DFT results

## monoclinic ZrO2(-111) hydroxylated to 4.5 bridged OH groups/nm², surface Zr atom (bonded to 6 O, and to S of the adsorbate; 1.7 Å below the adsorbate-free surface's top heavy atom; one of 2 alike) beside the adsorbed product of the step OH* + EtSH → SEt* + H2O, coverage 0.75 × 10¹⁴ cm⁻²
r2SCAN ΔSCF on r2SCAN+rVV10 geometries results
remark: its lab check passed, but had no case like this; the product may have lower forms; less sure for a transition metal in a compound
EB(Zr 3d5/2) − EB(substrate Zr 3d5/2): -0.11 eV
Zr 3d5/2 CLS in the initial-state approximation, relative to the substrate peak: -0.01 eV
ΔBE_final(Zr 3d5/2) vs. substrate peak: -0.10 eV